{"compound": "MoNi3", "space_group": "Pmmn", "system": "r2SCAN structure, axes a < c < b", "method": "LAK + Boltzmann transport with a constant mean free path", "remark": "not checked against measurements", "transverse orbital magnetoresistance Δρ/ρ (averaged over three axes, with field times mean free path at 100 T nm) [%]": 0.92, "transverse orbital magnetoresistance Δρ/ρ (averaged over three axes, with field times mean free path at 1000 T nm) [%]": 29, "longitudinal orbital magnetoresistance Δρ/ρ (averaged over three axes, with field times mean free path at 100 T nm) [%]": 0.40, "longitudinal orbital magnetoresistance Δρ/ρ (averaged over three axes, with field times mean free path at 1000 T nm) [%]": 13}